{"compound": "orthorhombic AgTi", "space_group": "#51", "system": "-2.4% biaxial strain in the (010) plane", "method": "LAK", "magnetic moment [μB per atom]": 0.65}
{"compound": "NaFeI4", "space_group": "I-4", "method": "rev-vdW-DF2", "remark": "not the ground state", "magnetic moment [μB per atom]": 0.83}
{"compound": "L12 Fe3Ga", "system": "-2% biaxial strain in the (001) plane", "method": "HSE06", "magnetic moment [μB per atom]": 2.11}
{"compound": "Ba2CrO4", "space_group": "I4/mmm", "method": "AM05", "magnetic moment [μB per atom]": 0.28}
{"compound": "tetragonal Co3NiO4Te4", "space_group": "#107", "method": "HSE12s", "remark": "doubtful: the cell isn't fully relaxed", "magnetic moment [μB per atom]": 0.91}
{"compound": "cubic Ba2FeO6Ta", "space_group": "#225", "method": "HSE06", "remark": "not the ground state", "magnetic moment [μB per atom]": 0.50}
{"compound": "tetragonal Sm2YZn", "space_group": "#99", "system": "on the lattice of MgSm2Y", "method": "PBEsol", "magnetic moment [μB per atom]": 3.36}
{"compound": "cubic AlMn2Mo", "space_group": "#225", "system": "-3% biaxial strain in the (001) plane", "method": "PBEsol", "magnetic moment [μB per atom]": 0.24}
{"compound": "rhombohedral CaCrF6", "space_group": "#148", "method": "PBEsol", "magnetic moment [μB per atom]": 0.25}
{"compound": "inverse perovskite Er3InN", "method": "r2SCAN", "magnetic moment [μB per atom]": 1.68}
{"compound": "triclinic MnPtSe4", "space_group": "#2", "method": "HSE06", "magnetic moment [μB per atom]": 0.01}
{"compound": "cubic AgNi7", "space_group": "#225", "system": "on the lattice of Pd7Ag", "method": "r2SCAN", "magnetic moment [μB per atom]": 0.68}
{"compound": "CrAu4", "space_group": "C2/m", "system": "+1.5% biaxial strain in the (001) plane", "method": "vdW-DF-C09", "magnetic moment [μB per atom]": 0.00}
{"compound": "cubic FeSc", "space_group": "#221", "method": "r²SCAN+SOC", "magnetic moment [μB per atom]": 0.76}
{"compound": "Ni7Hg", "space_group": "Fm-3m", "method": "PBEsol", "magnetic moment [μB per atom]": 0.39}
{"compound": "trigonal BaFe2O6", "space_group": "#162", "method": "LAK", "remark": "not the ground state", "magnetic moment [μB per atom]": 0.67}